First-principles data

ordered Hf0.5Zr0.5O2 (Pc), magnesium–titanium defect pair (Mg_Hf–Ti_Hf), polar orthorhombic phase, Hf and Zr in alternate (001) planes, charge -1, spin 1/2, about C1 symmetry, nucleus: O with 2 Zr at 2.04 to 2.15 Å and 1 Hf at 2.15 Å, 2.81 Å from the atom with the most spin / HSE06 (remark: this charge is never the stable one) / ¹⁷O hyperfine coupling (Axx + Ayy + Azz)/3 -5.06 MHz / anisotropic ¹⁷O hyperfine coupling constant b (A∥ = a + 2b) -4.12 MHz / ¹⁷O quadrupole coupling constant 2.17 MHz / asymmetry parameter η 0.78 / spin density integrated over the atom's Voronoi cell 0.021 electrons / spin-up minus spin-down s occupation in the atom's PAW sphere 0.001 electrons
cubic yttrium oxide (Ia-3), nitrogen–vacancy defect pair (N_O–V_Y), charge -3, spin 1/2, on the Y site with 6 O at a mean 2.28 Å, about C1 symmetry, nucleus: O with 3 Y at 2.13 to 2.23 Å, 3.25 Å from the atom with the most spin / HSE06 / ¹⁷O hyperfine coupling (Axx + Ayy + Azz)/3 -2.58 MHz / anisotropic ¹⁷O hyperfine coupling constant b (A∥ = a + 2b) -2.03 MHz / ¹⁷O quadrupole coupling constant -1.15 MHz / asymmetry parameter η 0.43 / spin density integrated over the atom's Voronoi cell 0.013 electrons / integrated p spin density inside the atomic PAW sphere 0.010 electrons
β-gallium oxide (C2/m), calcium–iron defect pair (Ca_Ga–Fe_Ga), charge +1, spin 3/2, on the Ga site with 6 O at a mean 2.00 Å and the Ga site with 6 O at a mean 2.00 Å, about C1 symmetry, nucleus: O with 1 Fe at 1.91 Å, 2 Ga at 1.91 to 2.08 Å and 1 Ca at 2.35 Å, 1.91 Å from the atom with the most spin / HSE06 (remark: the ground state is unsure) / ¹⁷O hyperfine coupling (Axx + Ayy + Azz)/3 -4.27 MHz / anisotropic ¹⁷O hyperfine coupling constant b (A∥ = a + 2b) 4.39 MHz / ¹⁷O quadrupole coupling constant -6.48 MHz / asymmetry parameter η 0.80 / spin density integrated over the atom's Voronoi cell 0.005 electrons / spin-up minus spin-down s occupation in the atom's PAW sphere 0.001 electrons
monoclinic hafnium oxide, calcium–copper defect pair (Ca_Hf–Cu_i), charge +2, spin 1/2, about C1 symmetry, nucleus: O with 2 Hf at 2.07 to 2.10 Å, 1 O at 2.30 Å and 1 Ca at 2.37 Å, with the most spin / HSE06 / ¹⁷O hyperfine coupling (Axx + Ayy + Azz)/3 -58.9 MHz / anisotropic ¹⁷O hyperfine coupling constant b (A∥ = a + 2b) -85.3 MHz / ¹⁷O quadrupole coupling constant -9.41 MHz / asymmetry parameter η 0.40 / spin density integrated over the atom's Voronoi cell 0.541 electrons / spin-up minus spin-down s occupation in the atom's PAW sphere 0.011 electrons
monoclinic ZrO2 (P21/c), Ga on Zr's site next to La on Zr's site, charge -1, spin 1/2, about C1 symmetry, nucleus: O with 1 Ga at 1.93 Å, 1 O at 2.12 Å, 1 Zr at 2.13 Å and 1 La at 2.48 Å, 2.12 Å from the atom with the most spin / r2SCAN on HSE06 geometries (remark: this charge is never the stable one; in a test radical the isotropic part was over 25% off the all-electron value) / ¹⁷O hyperfine coupling (Axx + Ayy + Azz)/3 -87.2 MHz / anisotropic ¹⁷O hyperfine coupling constant b (A∥ = a + 2b) -73.6 MHz
ZnO (zinc oxide), sulfur–sulfur defect pair (S_O–S_O), charge +1, spin 1/2, about Cs symmetry, nucleus: O with 4 Zn at 1.93 to 1.99 Å, 3.36 Å from the atom with the most spin, mean of 2 alike / HSE06 (remark: this charge is never the stable one) / ¹⁷O hyperfine coupling (Axx + Ayy + Azz)/3 -8.72 MHz / anisotropic ¹⁷O hyperfine coupling constant b (A∥ = a + 2b) -6.64 MHz / ¹⁷O quadrupole coupling constant -0.62 MHz / asymmetry parameter η 0.67 / spin density integrated over the atom's Voronoi cell 0.039 electrons / spin-up minus spin-down s occupation in the atom's PAW sphere 0.001 electrons
MgO (Fm-3m), Na on Mg's site, charge 0, spin 1/2, about Cs symmetry, nucleus: O with 5 Mg at 2.13 to 2.17 Å and 1 Na at 2.23 Å, with the most spin / PBEsol on HSE06 geometries (remark: HSE06, which gave the structure, may spread the hole too far; its structure isn't quite that of the measured centre) / ¹⁷O hyperfine coupling (Axx + Ayy + Azz)/3 -7.76 MHz / anisotropic ¹⁷O hyperfine coupling constant b (A∥ = a + 2b) -35.8 MHz / ¹⁷O quadrupole coupling constant -3.66 MHz / spin density integrated over the atom's Voronoi cell 0.246 electrons
hafnon (hafnium silicate), yttrium–hydrogen defect pair (Y_Hf–H_i), charge -1, spin 1/2, about C1 symmetry, nucleus: O with 1 Si at 1.65 Å and 2 Hf at 2.13 to 2.20 Å, 2.11 Å from the atom with the most spin / r2SCAN on HSE06 geometries (remark: this charge is never the stable one; in a test radical the isotropic part was over 25% off the all-electron value) / ¹⁷O hyperfine coupling (Axx + Ayy + Azz)/3 -35.0 MHz / anisotropic ¹⁷O hyperfine coupling constant b (A∥ = a + 2b) -9.25 MHz
corundum (alumina), carbon–calcium defect pair (C_O–Ca_Al), charge -1, spin 1, about C1 symmetry, nucleus: O with 4 Al at 1.85 to 1.97 Å, 2.66 Å from the atom with the most spin / r2SCAN on HSE06 geometries (remark: in a test radical the isotropic part was over 25% off the all-electron value) / ¹⁷O hyperfine coupling (Axx + Ayy + Azz)/3 -17.5 MHz / anisotropic ¹⁷O hyperfine coupling constant b (A∥ = a + 2b) -3.85 MHz
α-quartz silica (P3_221), germanium–lithium defect pair (Ge_Si–Li_i), charge 0, spin 1/2, about C1 symmetry, nucleus: O with 1 Si at 1.61 Å, 1 Li at 1.83 Å and 1 Ge at 2.01 Å, 2.01 Å from the atom with the most spin / r2SCAN on HSE06 geometries (remark: this charge is never the stable one; in a test radical the isotropic part was over 25% off the all-electron value) / ¹⁷O hyperfine coupling (Axx + Ayy + Azz)/3 -161 MHz / anisotropic ¹⁷O hyperfine coupling constant b (A∥ = a + 2b) -32.0 MHz
cubic indium oxide, osmium incorporated on the indium sublattice, charge +1, spin 1, on the In site with 6 O at a mean 2.18 Å, about Ci symmetry, nucleus: O with 1 Os at 2.05 Å and 3 In at 2.19 to 2.26 Å, 2.05 Å from the atom with the most spin, mean of 2 alike / DD-PBE0 on HSE06 geometries / ¹⁷O hyperfine coupling (Axx + Ayy + Azz)/3 0.33 MHz / anisotropic ¹⁷O hyperfine coupling constant b (A∥ = a + 2b) -2.55 MHz / ¹⁷O quadrupole coupling constant -3.22 MHz / spin density integrated over the atom's Voronoi cell 0.034 electrons
hexagonal lanthanum oxide, aluminum–vacancy defect pair (Al_La–V_O), charge +1, spin 1/2, on the O site with 6 La at a mean 2.73 Å, about Cs symmetry, nucleus: O with 1 Al at 1.80 Å and 3 La at 2.52 to 2.68 Å, 5.4 Å from the atom with the most spin, mean of 2 alike / HSE06 / ¹⁷O hyperfine coupling (Axx + Ayy + Azz)/3 -7.33 MHz / anisotropic ¹⁷O hyperfine coupling constant b (A∥ = a + 2b) -1.44 MHz / ¹⁷O quadrupole coupling constant -1.55 MHz / asymmetry parameter η 0.46 / spin density integrated over the atom's Voronoi cell 0.041 electrons / spin-up minus spin-down s occupation in the atom's PAW sphere 0.001 electrons
rutile germanium dioxide (P4_2/mnm), arsenic–hydrogen defect pair (As_Ge–H_i), charge +1, spin 1/2, about C1 symmetry, nucleus: O with 2 Ge at 1.88 to 1.89 Å and 1 As at 1.92 Å, 1.92 Å from the atom with the most spin / r2SCAN on HSE06 geometries (remark: this charge is never the stable one; in a test radical the isotropic part was over 25% off the all-electron value) / ¹⁷O hyperfine coupling (Axx + Ayy + Azz)/3 -118 MHz / anisotropic ¹⁷O hyperfine coupling constant b (A∥ = a + 2b) -13.4 MHz